{"compound": "MnP-type NiSi", "system": "(001)-oriented surface, 5.6 Å film", "method": "GGA-PBE", "average nearest-neighbour interatomic distance [Å]": 2.256, "vertical distance between the film's topmost and bottommost nuclei [Å]": 4.175, "shortest interatomic distance [Å]": 2.239}